Computed values

- TiAl [Pmma]: DFT-PBEsol D(E) averaged from about 0.4 eV below to about 0.4 eV above EF 0.950 states/eV per atom, intraband plasma frequency ωp (isotropic average) 3.698 eV, mean ρ0 × λ over crystal directions 11.59 10⁻¹⁶ Ω m²